Computed values

1. MnNi₂Zn (100) in I4/mmm, t_film = 5.6 Å: HSE (remark: doubtful: the cells may be in different spin or electronic states, so their differences needn't come from the stated change) density of states within about 0.2 eV of the Fermi level 0.200 states/eV per atom, spin polarisation near the Fermi level 14.62 %
2. Sc8FeCu2 in C2/m, (110) surface, 8.9 Å film: GGA-PBEsol density of states within about 0.2 eV of the Fermi level 1.187 states/eV per atom
3. Ti₄TaMn (010) in C2/m, t_film = 4.4 Å: r²SCAN density of states within about 0.2 eV of the Fermi level 1.383 states/eV per atom
4. D024 TiPt₃ (0001) in P6₃/mmc, t_film = 6.7 Å: r2SCAN+D3(BJ)-ATM+SOC density of states within about 0.2 eV of the Fermi level 0.685 states/eV per atom
5. dysprosium oxide fluoride (0001) in R3̄m, t_film = 6.3 Å: PBEsol+SOC density of states within about 0.2 eV of the Fermi level 2.411 states/eV per atom, largest spin moment on one atom 4.737 μB, largest orbital moment on one atom, in size 2.666 μB
6. Ta₄TiC₅ (010) in Immm, t_film = 6.6 Å: r²SCAN (remark: doubtful) density of states within about 0.2 eV of the Fermi level 0.347 states/eV per atom
7. VCr₃ (010) in Cmcm, t_film = 8.0 Å: HSE density of states within about 0.2 eV of the Fermi level 0.623 states/eV per atom
8. YCo₂Ga₂ (100) in I4/mmm, t_film = 8.0 Å: r²SCAN density of states within about 0.2 eV of the Fermi level 1.036 states/eV per atom
9. L12 ScRh₃ (311), t_film = 3.5 Å: HISS density of states within about 0.2 eV of the Fermi level 0.391 states/eV per atom
10. Ti₄Ir₂Co in R3̄m: r²SCAN density of states within about 0.2 eV of the Fermi level 0.674 states/eV per atom, spin polarisation near the Fermi level 31.76 %, largest spin moment on one atom 1.461 μB
11. CrTaC₂ (110) in P4/mmm, t_film = 8.6 Å: GGA-PBEsol density of states within about 0.2 eV of the Fermi level 0.723 states/eV per atom, spin polarisation near the Fermi level 52.77 %, largest spin moment on one atom 1.675 μB
12. EuRhSi₃ (100) in I4mm, t_film = 4.2 Å: r²SCAN density of states within about 0.2 eV of the Fermi level 0.915 states/eV per atom, spin polarisation near the Fermi level 61.11 %, largest spin moment on one atom 6.457 μB